First-principles data

r2SCAN+SOC run on La6Zn3Cd (Amm2) finished: density of states within about 0.4 eV of the Fermi level = 1.029 states/eV per atom, energy of mixing from La3Zn2 and La3Cd2 in the I4/mmm structure = 8.562 meV/atom
r2SCAN+D3(BJ)-ATM run on BaHfAs2O8 (C2/m, #12) (remark: without LO-TO splitting) finished: highest zone-center phonon frequency = 961 cm-1
DFT (PBEsol) run on BeZnTeS (Pm) (remark: doubtful) finished: static dielectric constant = 9.8
BLYP run on InAlB2Sb2P2 (Pmm2, #25) (remark: doubtful: it includes the strain energy of another functional's geometry) finished: energy of mixing from InAlB2P4 and InAlB2Sb4 in the Pmm2 structure = 67.44 meV/atom
DFT (PBEsol) run on Ti-In compound Ti5In (P2/m, #10) finished: volume = 17.3 Å³/atom
DFT (PBEsol) run on B5Bi2As2Sb (R3m, #160) finished: formation energy = 0.48 eV/atom
DFT (PBEsol) run on Cs2AgAuTiS4 (C222, #21) finished: volume = 26.4 Å³/atom
r2SCAN meta-GGA run on Nb-Cu-Al compound Nb2CuAl3 (R-3m, #166) finished: volume = 15.1 Å³/atom
SevenNet-l3i5 (machine-learned potential) run on Sr2NaO2Br (R-3m, #166) finished: bulk modulus = 42 GPa
PET-MAD-S 1.6 (machine-learned potential) run on hafnium niobium tantalum germanide (HfNbTa2Ge2) (Cmcm, #63) finished: volume = 17.6 Å³/atom
DFT-LDA run on tantalum molybdenum aluminum carbide (Ta3Mo3Al2C4) (P3m1, #156) (remark: doubtful: it includes the strain energy of another functional's geometry) finished: formation energy = -0.29 eV/atom
r2SCAN meta-GGA run on scandium oxyorthosilicate (Cmc2_1, #36) finished: bulk modulus = 141 GPa